Formula, Space group, Case, Theory, Result
MnGe₂, C2/m, -, DFT-HSE06, DOS within ~0.2 eV of EF 0.190 states/eV per atom; spin polarization around the Fermi energy -75.79 %; largest local spin magnetic moment μ_spin 1.463 Bohr magnetons
NaAg3HfS4, P-42m, -, DFT-HSE06, crystallographic density Dx 4.700 g/cm3; mean nearest-neighbour distance 2.531 Å
CdGeTe, P3m1, -, DFT (LDA), DOS within ~0.2 eV of EF 0.363 states/eV per atom; Fermi velocity averaged over the Fermi surface 7.691 10⁵ m/s
Pb₂SbTaO₆, R3̄, at 6 GPa, DFT-PBEsol, volume per atom 14 Å³/atom